Task: estimate the DFT-r2SCAN result for molybdenum at the Σ5 (310)[001] symmetric tilt grain boundary in bcc tungsten (W substitutional site, 2.1 Å off the boundary plane, 1 solute/0.79 nm²) (remark: this method missed its lab check).
Answer: segregation energy relative to a substitutional site in bulk W (negative = favorable segregation) -0.04 eV